First-principles data

PBEsol predicts that the (11-20) surface of SnHgS<sub>2</sub> (R-3m) (t<sub>film</sub> = 3.6 Å) has a CBM depth below vacuum of 3.81 eV.
HSE06 predicts that the (0 1 0) surface of Ta<sub>2</sub>Pd (Fmmm) (t<sub>film</sub> = 12.8 Å) (remark: doubtful: it includes the strain energy of another functional's geometry) has an E<sub>surf</sub> of 2.49 J m-2.
HSE06 gives a substitutional Ru impurity at the Ti site in cubic titanium trialuminide (x_Ru = 11.1%) an electronic density of states near the Fermi level (within about 0.4 eV) of 0.400 states/eV per atom.
PBEsol gives LaRhSi<sub>2</sub> (Cmcm) (remark: without LO-TO splitting) a highest Γ-point phonon frequency of 370 cm^-1.
r²SCAN gives Pt<sub>2</sub>Fe<sub>2</sub>NiSi<sub>2</sub> (Cm) a theoretical band gap of 0.00 eV.
HSEsol gives the (010) surface of Co2V2O7 (C2/m) (8.5 Å film) a theoretical band gap of 3.28 eV.
PBEsol gives a substitutional Al impurity at the Ge site (site 1 of 6) in Ge<sub>3</sub>Si (R3m) (1 out of 24) a ΔE<sub>sub</sub> of 0.40 eV.
HSE06 predicts that Hf<sub>4</sub>Pd<sub>4</sub>Te<sub>15</sub>Cl (P3m1) has an electronic density of states near the Fermi level (within about 0.4 eV) of 0.256 states/eV per atom.
AM05 predicts that a substitutional Ge impurity at the Ir site in B2 IrAl (1 out of 16) (remark: doubtful: it includes the strain energy of another functional's geometry) has a ΔE<sub>sub</sub> of 3.13 eV.
PBEsol gives δ′-dititanium nitride (I4<sub>1</sub>/amd) an electronic density of states near the Fermi level (within about 0.4 eV) of 0.466 states/eV per atom.
r²SCAN gives Sc<sub>3</sub>RuGa<sub>2</sub>Al<sub>3</sub> (P31m) a lattice constant a of 6.632 Å and a lattice parameter c of 4.151 Å.
HSE06 predicts that the (0 0 1) surface of cadmium diarsenide (P2<sub>1</sub>/c) (t<sub>film</sub> = 8.2 Å) (remark: doubtful: the cells may differ in a second way, such as a distortion that only some of them made, so their differences needn't come from the stated change) has a CBM depth below vacuum of 3.82 eV.